Simulation summary

InGa2AlO6 [R3, No. 146], In-site Pb (Pb_In), substituted fraction x = 1/4 | DFT (PBE) (remark: doubtful: it includes the strain energy of another functional's geometry) | substitution energy 2.6 eV
In4Se3S [P3m1], I substituting for Se (site 1 of 3), 1 in 12 | r2SCAN+D3(BJ) (remark: doubtful: it includes the strain energy of another functional's geometry) | substitution energy 1.3 eV
CoAl3 [P4/mmm], Mn substituting for Co, 1 in 8 | DFT-LDA (remark: doubtful: it includes the strain energy of another functional's geometry) | substitution energy 1.2 eV
Hg2SeTe [R3m, No. 160], Hg-site Al (Al_Hg) (next to 3 Se and 1 Te), substituted fraction x = 1/14 | DFT (PBE) | substitution energy -0.8 eV